First-principles data

1. KCuF<sub>5</sub> [P2<sub>1</sub>, No. 4]: r2SCAN meta-GGA volume per atom 13.6 A^3/atom
2. BiSeBr [Pnma, No. 62]: vdW-DF3-opt2 volume per atom 29.5 A^3/atom